Calculated properties

| crystal | case | theory | remark | result |
|---|---|---|---|---|
| bare copper(111) | (cyclopentadienyl)tris(dimethylamido)hafnium adsorbed on a full inhibitor layer of butylamine (bound by BuNH2 → C4H10N* + ½ H2; 6.1 per nm²), lateral cell area 1.48 nm², under 10 Pa of gas | transition-state theory on r2SCAN+rVV10 | not checked against measurements; with estimated vibrations | log10 of the equilibrium fractional coverage by the intact molecule, ignoring reactions (250 °C) -11.5 |
| bare molybdenum(110) | (ethylcyclopentadienyl)(pyrrolyl)ruthenium adsorbed, lateral cell area 1.12 nm², under 10 Pa of gas | transition-state theory on optB88-vdW//r2SCAN+rVV10 | not checked against measurements; the adsorbed molecule has a nearly broken bond | log10 of the equilibrium fractional coverage by the intact molecule, ignoring reactions (250 °C) 0.0 |
| non-crystalline Si3N4 with 4.3 surface NH2 and 4.3 surface NH per square nanometer | MoCl5 adsorbed on a full inhibitor layer of 2,2,6,6-tetramethyl-3,5-heptanedione (enol) (bound by Hthd + NH2* → C11H19O2* + NH3; 1.7 per nm²), less one molecule per cell,, lateral cell area 1.16 nm², under 10 Pa of gas | transition-state theory on r2SCAN+rVV10 | not checked against measurements; one patch of a glass that a learned potential made; the adsorbed precursor is ionized, so this holds only at about one per cell; the reference layer relaxed to a lower form; the slab has a lower form; with estimated vibrations | log10 of the equilibrium fractional coverage by the intact molecule, ignoring reactions (400 °C) -5.0 |
| amorphous SiO2 with 4.1 OH per nm² | MoF6 adsorbed on a full inhibitor layer of trimethoxy(propyl)silane (bound by Si(nPr)(OMe)3 + H* → SiC5H13O2* + CH4O; 2.8 per nm²), 1.45 nm² cell, gas at 10 Pa | transition-state theory on optB88-vdW//r2SCAN+rVV10 | not checked against measurements; one patch of a glass that a learned potential made; the slab has a lower form; with estimated vibrations | log10 of the equilibrium fractional coverage by the intact molecule, ignoring reactions (400 °C) -9.4 |
| Si(100)-(2×1), with one OH and one H on each dimer, and every OH on the same side of the row | bis(ethylcyclopentadienyl)ruthenium adsorbed on a full inhibitor layer of (dimethylamino)trimethylsilane (bound by SiMe3(NMe2) + H* → SiC3H9* + C2H7N; 3.4 per nm²), 1.18 nm² cell, gas at 10 Pa | transition-state theory on ωB97M-V//r2SCAN+rVV10 | not checked against measurements; crowded by its periodic images; with estimated vibrations | log10 of the equilibrium fractional coverage by the intact molecule, ignoring reactions (250 °C) -7.8 |
| bare W(110) | bis(cyclopentadienyl)dimethylhafnium adsorbed on a full inhibitor layer of pyridine (bound by pyridine → C5H4N* + ½ H2; 4.7 per nm²), 1.48 nm² cell, gas at 10 Pa | transition-state theory on optB88-vdW//r2SCAN+rVV10 | not checked against measurements; with estimated vibrations | log10 of the equilibrium fractional coverage by the intact molecule, ignoring reactions (250 °C) -6.9 |
| amorphous Al2O3 with 7.2 OH per nm² | MoO2Cl2 adsorbed on a full inhibitor layer of bis(dimethylamino)dimethylsilane (bound by SiMe2(NMe2)2 + H* → SiC4H12N* + C2H7N; 1.8 per nm²), less one molecule per cell,, 1.11 nm² cell, gas at 10 Pa | transition-state theory on ωB97M-V//r2SCAN+rVV10 | not checked against measurements; one patch of a glass that a learned potential made; the slab has a lower form; with estimated vibrations | log10 of the equilibrium fractional coverage by the intact molecule, ignoring reactions (400 °C) -3.3 |
| amorphous HfO2 with 6.7 OH per nm² | tetrakis(dimethylamido)hafnium adsorbed on a full inhibitor layer of pivalic acid (bound by tBuCOOH + OH* → C5H9O2* + H2O; 3.3 per nm²), 1.19 nm² cell, gas at 10 Pa | transition-state theory on optB88-vdW//r2SCAN+rVV10 | not checked against measurements; one patch of a glass that a learned potential made; with estimated vibrations | log10 of the equilibrium fractional coverage by the intact molecule, ignoring reactions (250 °C) -7.7 |
| bare Ru(0001) | dichlorobis(cyclopentadienyl)hafnium adsorbed on a full inhibitor layer of bis(dimethylamino)dimethylsilane (bound by SiMe2(NMe2)2 → SiC6H17N2* + ½ H2; 1.9 per nm²), 1.57 nm² cell, gas at 10 Pa | transition-state theory on rev-vdW-DF2//r2SCAN+rVV10 | not checked against measurements; with estimated vibrations | log10 of the equilibrium fractional coverage by the intact molecule, ignoring reactions (250 °C) -9.2 |
| bare TiN(100) | bis(cyclopentadienyl)dihydridomolybdenum adsorbed on a full inhibitor layer of butanethiol (bound by BuSH → C4H9S* + ½ H2; 5.6 per nm²), less one molecule per cell,, 1.78 nm² cell, gas at 10 Pa | transition-state theory on rev-vdW-DF2//r2SCAN+rVV10 | not checked against measurements; the reference layer relaxed to a lower form; with estimated vibrations | log10 of the equilibrium fractional coverage by the intact molecule, ignoring reactions (250 °C) -9.6 |
| monoclinic ZrO2(-111), hydroxylated (4.5 bridging OH per nm²) | MoO2Cl2 adsorbed on a full inhibitor layer of trimethoxy(propyl)silane (bound by Si(nPr)(OMe)3 + H* → SiC5H13O2* + CH4O; 2.3 per nm²), lateral cell area 1.33 nm², under 10 Pa of gas | transition-state theory on ωB97M-V//r2SCAN+rVV10 | not checked against measurements; with estimated vibrations | log10 of the equilibrium fractional coverage by the intact molecule, ignoring reactions (400 °C) -10.2 |
| amorphous Ta2O5 with 4.7 OH per 100 Å² of surface | MoCl5 adsorbed on a full inhibitor layer of butylphosphonic acid (bound by BuPO3H2 + OH* → PC4H10O3* + H2O; 4.7 per nm²), less one molecule per cell,, lateral cell area 1.27 nm², under 10 Pa of gas | transition-state theory on rev-vdW-DF2//r2SCAN+rVV10 | not checked against measurements; one patch of a glass that a learned potential made; the reference layer relaxed to a lower form; the slab has a lower form; with estimated vibrations | log10 of the equilibrium fractional coverage by the intact molecule, ignoring reactions (400 °C) -7.0 |
| bare iridium(111) | butanethiol adsorbed, lateral cell area 1.02 nm², under 10 Pa of gas | transition-state theory on r2SCAN+rVV10 | - | log10 of the equilibrium fractional coverage by the intact molecule, ignoring reactions (250 °C) 0.0 |
| amorphous TiO2 with 4.1 OH per 100 Å² of surface | HfCl4 adsorbed on a full inhibitor layer of ethanol (bound by EtOH + OH* → C2H5O* + H2O; 4.1 per nm²), less one molecule per cell,, lateral cell area 1.46 nm², under 10 Pa of gas | transition-state theory on HSE06-D3(BJ)//r2SCAN+rVV10 | not checked against measurements; one patch of a glass that a learned potential made; with estimated vibrations | log10 of the equilibrium fractional coverage by the intact molecule, ignoring reactions (250 °C) 0.0 |
| bare platinum(111) | butanal adsorbed, lateral cell area 1.07 nm², under 10 Pa of gas | transition-state theory on r2SCAN+rVV10 | its electronic state is in doubt | log10 of the equilibrium fractional coverage by the intact molecule, ignoring reactions (250 °C) -5.2 |
| bare C54-TiSi2(001) | HfCl4 adsorbed on a full inhibitor layer of aniline (bound by aniline → C6H6N* + H*; 4.5 per nm²), 1.57 nm² cell, gas at 10 Pa | transition-state theory on optB88-vdW//r2SCAN+rVV10 | not checked against measurements; the slab has a lower form; with estimated vibrations | log10 of the equilibrium fractional coverage by the intact molecule, ignoring reactions (250 °C) -9.9 |